Simulation summary

Compound  Symmetry  Method  Remark  E_f [eV atom⁻¹]
CaZnO2  R3m  MACE-MPA-0+D3(BJ) (machine-learned potential)  -  -2.22
Mg₃Zn₂Cd₃Te₈  Pm  GGA-PBE  doubtful: it includes the strain energy of another functional's geometry  -0.59
In₂AlSb₃  C222₁  GGA-PBEsol  -  -0.08
SrMgTe₄  P2₁/c  PET-OMAD-S (machine-learned potential)  -  -0.79